First-principles data

When SiC (P3m1) is calculated with DFT-PBE (remark: doubtful: it includes the strain energy of another functional's geometry), the relative total energy (P63mc phase taken as zero) is 0.97 meV/atom.